AlRu (Pm-3m), C bound to the Ru vacancy, carbon with 2 Al and 3 Ru in its coordination shell
functional: DFT-r2SCAN
remark: rough, from a coarse k-mesh
relaxation volume: 7.5 Å³

wurtzite GaN, Au substitutional on Ga (Au_{Ga}), most stable geometry for each charge state
functional: DFT-HSE06
remark: not checked against measurements
relaxation volume (charge -1, Fermi level at the valence band top): 8.5 Å³
relaxation volume (charge -1, Fermi level at the conduction band bottom): 2.4 Å³
slope of the formation energy with tensile biaxial strain in the (001) plane (charge -1, Fermi level at the valence band top): -183 meV/%
slope of the formation energy with tensile strain under uniaxial stress along [100] (charge -1, Fermi level at the valence band top): -62 meV/%

bcc Mo, Ag-vacancy complex (V_{Mo}–Ag_{Mo}), at the global minimum of its migration energy profile
functional: DFT-r2SCAN
remark: the same calculation in PBEsol missed its lab check
relaxation volume: -4.8 Å³

wurtzite AlN (P63mc), O on N's site next to Si on Al's site, in its lowest form at each charge
functional: DFT-r2SCAN
remark: not checked against measurements
relaxation volume (charge -1, Fermi level at the valence band top): 3.3 Å³
relaxation volume (charge -1, Fermi level at the conduction band bottom): -3.4 Å³
slope of the formation energy with tensile biaxial strain in the (001) plane (charge -1, Fermi level at the valence band top): -108 meV/%
slope of the formation energy with tensile strain under uniaxial stress along [100] (charge -1, Fermi level at the valence band top, minimum over orientations): -59 meV/%
slope of the formation energy with tensile strain under uniaxial stress along [100] (charge -1, Fermi level at the valence band top, maximum over orientations): 2 meV/%

hcp Ru (P63/mmc), Sn at a substitutional site (Sn_{Ru})
functional: DFT-PBEsol
remark: this method missed its lab check
relaxation volume: 5.8 Å³
slope of the formation energy with tensile biaxial strain in the (001) plane: -132 meV/%
slope of the formation energy with tensile strain under uniaxial stress along [100]: -49 meV/%

diamond cubic Si (Fd-3m), Nb at a substitutional site (Nb_{Si}), most stable geometry for each charge state
functional: DD-r2SCAN
relaxation volume (charge -1, Fermi level at the valence band top): 9.9 Å³
relaxation volume (charge -1, Fermi level at the conduction band bottom): 12.6 Å³
slope of the formation energy with tensile biaxial strain in the (001) plane (charge -1, Fermi level at the valence band top): -77 meV/%
slope of the formation energy with tensile strain under uniaxial stress along [110] (charge -1, Fermi level at the valence band top): -36 meV/%

4H-SiC (P63mc), As on Si's site next to O on C's site, in its lowest form at each charge
functional: DD-r2SCAN
remark: not checked against measurements
relaxation volume (charge +1, Fermi level at the valence band top): 3.9 Å³
relaxation volume (charge +1, Fermi level at the conduction band bottom): 4.4 Å³
slope of the formation energy with tensile biaxial strain in the (001) plane (charge +1, Fermi level at the valence band top): -194 meV/%
slope of the formation energy with tensile strain under uniaxial stress along [100] (charge +1, Fermi level at the valence band top, minimum over orientations): -129 meV/%
slope of the formation energy with tensile strain under uniaxial stress along [100] (charge +1, Fermi level at the valence band top, maximum over orientations): 27 meV/%

HfSiO4 (I41/amd), N substitutional on O (N_{O}), most stable geometry for each charge state
functional: DFT-r2SCAN
remark: not checked against measurements
relaxation volume (charge 0): 2.5 Å³

alpha-Al2O3 (R-3c), Mg interstitial (Mg_{i}), at the global minimum of its migration energy profile
functional: DFT-r2SCAN
remark: not checked against measurements
relaxation volume (charge +2, Fermi level at the valence band top): 11.5 Å³
relaxation volume (charge +2, Fermi level at the conduction band bottom): 27.4 Å³

CoSi2 (Fm-3m), Rh substitutional on Co (Rh_{Co})
functional: DFT-r2SCAN
relaxation volume (192-site supercell): 7.1 Å³
distance from the defect atom to the nearest Si atom: 2.41 Å
Bader charge of the Rh defect atom: -1.73 e

β-Ga2O3, P substitutional on O (P_{O}), most stable geometry for each charge state
functional: DD-r2SCAN
remark: not checked against measurements
relaxation volume (charge -1, Fermi level at the valence band top): 14.9 Å³
relaxation volume (charge -1, Fermi level at the conduction band bottom): 7.7 Å³
slope of the formation energy with tensile biaxial strain in the (001) plane (charge -1, Fermi level at the valence band top): -135 meV/%
slope of the formation energy with tensile strain under uniaxial stress along [100] (charge -1, Fermi level at the valence band top): 4 meV/%

TaAl3 (I4/mmm), off-center Cl on the Ta site, Al3Ti-type structure
functional: DFT-r2SCAN
relaxation volume (256-site supercell): 9.9 Å³
distance from the defect atom to the nearest Al atom: 2.43 Å
displacement of the Cl defect atom from the center of its site: 0.97 Å
Bader charge of the Cl defect atom: -1.31 e

Al3Sc (Pm-3m), C migration by the interstitial mechanism, at the highest saddle for diffusion in three dimensions, C next to 3 Al and 2 Sc
functional: DFT-r2SCAN
remark: rough, from a coarse k-mesh
relaxation volume: 12.8 Å³

zincblende ZnS, S vacancy complexed with an O substitutional on S (V_{S}–O_{S}), at the global minimum of its migration energy profile
functional: DFT-PBEsol
remark: not checked against measurements
relaxation volume (charge +2, Fermi level at the valence band top): 3.1 Å³
relaxation volume (charge +2, Fermi level at the conduction band bottom): 20.6 Å³

fcc Cu, Sc at a substitutional site (Sc_{Cu})
functional: DFT-PBEsol
remark: this method missed its lab check
relaxation volume: 8.8 Å³
slope of the formation energy with tensile biaxial strain in the (111) plane: -117 meV/%
slope of the formation energy with tensile strain under uniaxial stress along [100]: -16 meV/%

NbAl3 (I4/mmm), Ti substitutional on Al (Ti_{Al}), Al 4d site, D0_22 structure
functional: DFT-r2SCAN
relaxation volume (256-site supercell): 4.3 Å³
distance from the defect atom to the nearest Al atom: 2.74 Å
Bader charge of the Ti defect atom: 1.05 e